Simulation summary

DFT-PBEsol gives a neutral Pd vacancy (VPd) in PtPdTe4 in P21/c (pure-element reservoirs, 24-atom supercell) a ΔEf of 0.90 eV.